Calculations on rhombohedral Rb<sub>2</sub>K<sub>4</sub>CdP<sub>2</sub>Te (R-3m) with HSE06 under pressure (with r2SCAN's cells and pressures) yield a volume deformation potential a<sub>V</sub> of the smallest direct HSE06 gap of -2.83 eV.